Computed values

Ge3Se5Sn3Te (P3m1) by MACE-MPA-0 (machine-learned potential) -> K0 26 GPa
Lu3O14Ta2Y3 (C2), under +1.2% shear between [010] and [001] by r2SCAN+rVV10 -> me* 1.20 m0
ordered MgS0.25Se0.75 (Amm2), (001) in-plane biaxial strain of +3.6%, no out-of-plane cell relaxation by vdW-DF-cx -> me* 0.20 m0
Sr6Ca6SnSi5 (P-6), +0.75% biaxial strain in the (0001) plane by PET-MAD-S 1.6+D3(BJ) (machine-learned potential) -> V/N 30.7 Å3/atom
cubic MoC (Fm-3m) by DFT (PBEsol) -> K0 359 GPa
Cl6Li2Pt (Fm-3m) by DFT (PBEsol) -> V/N 23.0 Å3/atom
Ni2Si6Ti (P-3m1), (0001) biaxial strain, ε = -2% by r2SCAN meta-GGA -> lattice parameter along the a axis 3.621 Å, unit-cell edge length c 10.82 Å, volumetric mass density 4.509 g/cm3, nearest-neighbor distance averaged over all atoms 2.329 Å, shortest center-to-vertex distance in the Ti coordination polyhedron 2.576 Å, maximum first-shell Ti–neighbour separation r_max 2.749 Å
Co6Cu2FeNi (Amm2) by PET-OMat-S (machine-learned potential) -> Voigt–Reuss–Hill shear modulus 75.01 GPa, Hill-averaged Young's modulus 189.8 GPa, Voigt-Reuss-Hill Poisson ratio ν_VRH 0.265, vL (polycrystal) 5.130 km s⁻¹, speed of sound (shear waves, polycrystal) 2.900 km s⁻¹, Debye temperature from elastic constants 430.7 K